Computed values

MgS (#216) by DFT-r2SCAN -> longitudinal sound velocity v$_l$ (polycrystalline) 6.578 km s⁻¹, transverse sound velocity v$_t$ of the polycrystalline aggregate 3.222 km s⁻¹, θ$_D$^el 381.1 K
Sr$_2$Ca$_6$Ir (#225) by PET-MAD-S 1.6 (machine-learned potential) -> longitudinal sound velocity v$_l$ (polycrystalline) 3.604 km s⁻¹, transverse sound velocity v$_t$ of the polycrystalline aggregate 2.030 km s⁻¹, θ$_D$^el 194.1 K